Compound & Space group & Case & Method & Result \\
\hline
Y₂Hg₂In & #127 & -4.5% biaxial strain in the (100) plane, other dimensions held & MS-B86bl & DOS within ~0.2 eV of E_F 0.593 states/eV per atom \\
TiAuAg & #107 & on the lattice of ScAuAg & TM & DOS within ~0.2 eV of E_F 0.545 states/eV per atom; Fermi velocity averaged over the Fermi surface 2.888 10⁵ m/s; spin polarization near the Fermi level 39.69 %; maximum site-projected spin moment 0.447 μB \\
Nb₂Co & #164 & -1% biaxial strain in the (0001) plane & PBEsol & DOS within ~0.2 eV of E_F 0.895 states/eV per atom; spin polarization near the Fermi level 27.45 %; maximum site-projected spin moment 0.925 μB; MAE per atom (> 0 for easy axis) 0.021 meV atom⁻¹; MAE per unit volume (positive for easy-axis anisotropy) 0.229 MJ/m³; orbital magnetic moment of the most magnetic element 0.049 μB \\
NiSi & #59 & +3.6% shear strain between [100] and [001] & HSE06 & DOS within ~0.2 eV of E_F 0.188 states/eV per atom; Fermi velocity averaged over the Fermi surface 8.323 10⁵ m/s \\